At the MACE-MPA-0 (machine-learned potential) level, VCo4Si10 (I4/mmm) shows a heat of formation of -0.4 eV atom⁻¹.

According to MACE-MPA-0 (machine-learned potential), RuCoNi2Si8 (R-3m) has a heat of formation of -0.4 eV atom⁻¹.

According to GGA-PBEsol, Au3In (Pmmn) has a heat of formation of -0.1 eV atom⁻¹.

According to PET-MAD-S 1.6 (machine-learned potential), TiW2NbSi4 (Pmm2) has a heat of formation of -0.2 eV atom⁻¹.

At the r2SCAN+rVV10 level, WSi4C5 (R3m) (remark: doubtful: it includes the strain energy of another functional's geometry) shows a heat of formation of -0.1 eV atom⁻¹.

According to PET-OMat-S (machine-learned potential), TiVS4 (P-3m1) (remark: doubtful: it includes the strain energy of another functional's geometry) has a heat of formation of -1.0 eV atom⁻¹.

At the MACE-MPA-0 (machine-learned potential) level, SrCaNb2O6 (Fm-3m) shows a heat of formation of -2.9 eV atom⁻¹.

According to GGA-PBE, NaInF4 (R-3m) has a heat of formation of -2.6 eV atom⁻¹.

According to SevenNet-0 (machine-learned potential), ZnSc2O4 (Fd-3m) has a heat of formation of -2.9 eV atom⁻¹.

At the revPBE level, HfNb3N4 (C2/c) (remark: doubtful: it includes the strain energy of another functional's geometry) shows a heat of formation of -1.1 eV atom⁻¹.

At the DFT-LDA level, WMo2SnSe8 (P-6m2) (remark: doubtful: it includes the strain energy of another functional's geometry) shows a heat of formation of -0.5 eV atom⁻¹.

At the GGA-PBEsol level, ScAlAs2 (P4/mmm) shows a heat of formation of -0.7 eV atom⁻¹.

At the r²SCAN level, Pb3ZrNb2O9 (P4mm) (remark: doubtful: it includes the strain energy of another functional's geometry) shows a heat of formation of -2.3 eV atom⁻¹.

According to GGA-PBE, HfTi2Mo3N6 (P3m1) (remark: doubtful: it includes the strain energy of another functional's geometry) has a heat of formation of -0.9 eV atom⁻¹.

At the TPSS level, LiLaSn2O6 (P4/mmm) (remark: doubtful: it includes the strain energy of another functional's geometry) shows a heat of formation of -2.2 eV atom⁻¹.

According to PBE+U, Eu7Co4InGe12 (P4/m) has a heat of formation of -0.4 eV atom⁻¹.

According to GGA-PBE, In2Ag3Ge2 (C2/m) has a heat of formation of 0.1 eV atom⁻¹.

At the GGA-PBEsol level, TaNbP2 (C2) (C2 order) shows a heat of formation of -1.1 eV atom⁻¹.

According to GGA-PBEsol, Ni4GeSi3 (Pm) has a heat of formation of -0.5 eV atom⁻¹.

According to optB86b-vdW, MoCrS4 (P-6m2) (remark: doubtful: it includes the strain energy of another functional's geometry) has a heat of formation of -0.9 eV atom⁻¹.

According to GGA-PBE, Mn2Pt3Ni3 (P63/mmc) has a heat of formation of -0.2 eV atom⁻¹.

At the GGA-PBE level, WNb3Si4 (Pm) shows a heat of formation of -0.4 eV atom⁻¹.

According to revTPSS, lead zirconate titanate 50/50 (Pb2ZrTiO6) (P4/mmm) (remark: doubtful: it includes the strain energy of another functional's geometry) has a heat of formation of -2.4 eV atom⁻¹.

According to GGA-PBE, ordered In0.25Ga0.75Sb (Pm) has a heat of formation of -0.1 eV atom⁻¹.

According to DFT-LDA, HfZr2TiN4 (Pmm2) has a heat of formation of -2.2 eV atom⁻¹.

According to GGA-PBE, calcium selenate (CaSeO4) (F-43m) has a heat of formation of -1.2 eV atom⁻¹. In the lab, CaSeO4 (phase not stated) shows a formation enthalpy of -1112.1 kJ/mol (powder, 298 K, solution calorimetry).

According to GGA-PBEsol, Cd4SeTe3 (P-4m2) has a heat of formation of -0.4 eV atom⁻¹.

According to PET-OMat-S (machine-learned potential), HfMnSi2 (Pmn21) has a heat of formation of -0.5 eV atom⁻¹.

At the GGA-PBEsol level, SrPbTi2S6 (P4/mmm) shows a heat of formation of -1.2 eV atom⁻¹.

According to PET-OMat-S (machine-learned potential), GeSi2C2Sn (Imm2) has a heat of formation of 0.2 eV atom⁻¹.

According to LAK, WNb3C2N2 (Pm) (remark: doubtful: it includes the strain energy of another functional's geometry) has a heat of formation of -0.7 eV atom⁻¹.

According to LAK, NaIO2H2 (Cmcm) (remark: doubtful: it includes the strain energy of another functional's geometry) has a heat of formation of -0.3 eV atom⁻¹.